Calculated properties

At the r²SCAN level, the CoNi2 (110) surface (Immm, orthorhombic) shows a ΔE_ads of undissociated NH3 at the r²SCAN level of -0.87 eV.
At the r²SCAN level, the C2GaV3 (10-10) surface (P63/mmc, hexagonal) shows a ΔE_ads of undissociated NH3 at the r²SCAN level of -1.01 eV.
According to r²SCAN, the CoSnZr (11-21) surface (P-62m, hexagonal) has a ΔE_ads of undissociated NH3 at the r²SCAN level of -1.19 eV.
According to r²SCAN, the CuGe2Pr (131) surface (Cmcm, orthorhombic) has a ΔE_ads of undissociated NH3 at the r²SCAN level of -0.90 eV.
At the r²SCAN level, the La2O3Y (10-12) surface (P-3m1, trigonal) shows a ΔE_ads of undissociated NH3 at the r²SCAN level of -0.99 eV.
According to r²SCAN, the (110) surface of Er2CuAl (Fm-3m) has a ΔE_ads of undissociated NH3 at the r²SCAN level of -1.02 eV.
According to r²SCAN, the P2Sc3Se (10-12) surface (P-3m1, trigonal) has a ΔE_ads of undissociated NH3 at the r²SCAN level of -1.06 eV.
At the r²SCAN level, the AsCeO (101) surface (I4/mmm, tetragonal) shows a ΔE_ads of undissociated NH3 at the r²SCAN level of -0.85 eV.
At the r²SCAN level, the Au4Sn4Tl3 (001) surface (Immm, orthorhombic) shows a ΔE_ads of undissociated NH3 at the r²SCAN level of -0.41 eV.
According to r²SCAN, the (100) surface of PrNi2Ga3 (Cmcm) has a ΔE_ads of undissociated NH3 at the r²SCAN level of -0.85 eV.
At the r²SCAN level, the Cu3Ga2Sr (100) surface (Cmcm, orthorhombic) shows a ΔE_ads of undissociated NH3 at the r²SCAN level of -0.74 eV.
At the r²SCAN level, the Cr2O4Zn (100) surface (Fd-3m, cubic) shows a ΔE_ads of undissociated NH3 at the r²SCAN level of -1.45 eV.
At the r²SCAN level, the Si2Y (10-11) surface (P6/mmm, hexagonal) shows a ΔE_ads of undissociated NH3 at the r²SCAN level of -0.94 eV.
At the r²SCAN level, the (116) surface of Zr2ZnIn3 (I41md) shows a ΔE_ads of undissociated NH3 at the r²SCAN level of -1.16 eV.
At the r²SCAN level, the rock salt CTa (100) surface shows a ΔE_ads of undissociated NH3 at the r²SCAN level of -0.88 eV.
At the r²SCAN level, the ordered PrTe0.75Se0.25 (01-18) surface (R-3m, rhombohedral) shows a ΔE_ads of undissociated NH3 at the r²SCAN level of -0.87 eV.
At the r²SCAN level, the NiSmZn2 (010) surface (Cmcm, orthorhombic) shows a ΔE_ads of undissociated NH3 at the r²SCAN level of -0.92 eV.
According to r²SCAN, the (201) surface of HfTi3N4 (Cmmm) has a ΔE_ads of undissociated NH3 at the r²SCAN level of -0.92 eV.
According to r²SCAN, the Sn2Zr (11-21) surface (P6222, hexagonal) has a ΔE_ads of undissociated NH3 at the r²SCAN level of -1.29 eV.
According to r²SCAN, the FeGdNi4 (10-10) surface (P-6m2, hexagonal) has a ΔE_ads of undissociated NH3 at the r²SCAN level of -0.83 eV.
According to r²SCAN, the (111) surface of Li3Ca2 (Fdd2) has a ΔE_ads of undissociated NH3 at the r²SCAN level of -0.81 eV.
According to r²SCAN, the (001) surface of La4Ni3Au (Pmm2) has a ΔE_ads of undissociated NH3 at the r²SCAN level of -0.64 eV.
According to r²SCAN, the AuBaGeZn2 (103) surface (I4mm, tetragonal) has a ΔE_ads of undissociated NH3 at the r²SCAN level of -0.62 eV.
According to r²SCAN, the Ag4La3Sn4 (121) surface (Immm, orthorhombic) has a ΔE_ads of undissociated NH3 at the r²SCAN level of -1.01 eV.